Calculated properties

## Ca₂PtN₂ [I4/mmm]
r²SCAN+rVV10 results
calculated density: 6.35 g/cm^3
formation energy with respect to competing phases: -19 meV per atom
cohesive energy of the solid: 4.92 eV atom⁻¹